- otherwise hydrogen-terminated Si(110) surface, band of the bend of SiH bonded to Ge and two Si (mixed with the bend of SiH bonded to three Si; 2 modes per cell) at the reacting site after the step SiH2Cl2(g) → SiHCl2* + H* (at two bonded surface atoms (bare Ge and bare Ge)), cell area 1.3 nm²: PBEsol (remark: the product may have lower forms) harmonic vibrational frequency (intensity-weighted average) 587 cm-1
- low quartz (silica), O–P complex ($\mathrm{O_{i}}$–$\mathrm{P_{Si}}$), charge +1, C1 symmetry, local vibrational mode: the highest of 2, shared by the defect's P and O, in a phonon gap: RPBE at r2SCAN's lattice (remark: its lab check passed, but had no case like this) harmonic frequency ω 960 cm-1
- monoclinic hafnium oxide [P2$_1$/c, monoclinic], Si–Si complex (SiHf–SiHf), charge -2, C1 symmetry, local vibrational mode: the highest of 2, mainly a stretch of O-Si: RPBE at r2SCAN's lattice (remark: its lab check passed, but had no case like this) harmonic frequency ω 867 cm-1
- beta-silicon nitride [P6$_3$/m, hexagonal], H–Ti complex ($\mathrm{H_{i}}$–$\mathrm{Ti_{Si}}$), charge -1, Cs symmetry, local vibrational mode: the highest of 8, mainly a stretch of Ti-H: HSE06 at r2SCAN's lattice harmonic frequency ω 1736 cm-1